{"formula": "Pb3HgTe4", "sg": "P4/mmm", "case": "under an applied pressure of 2 GPa", "xc": "r2SCAN", "cell length a [Å]": 4.483, "c-axis length [Å]": 12.72, "density [g/cc]": 8.656, "mean nearest-neighbor separation [Å]": 3.142, "d_min(Hg–first shell) [Å]": 3.127, "d_max from Hg to its first coordination shell [Å]": 3.170}
{"formula": "Pd5Mg", "sg": "P-62m", "xc": "EAM (force field)", "mean atomic volume [Å3/atom]": 16}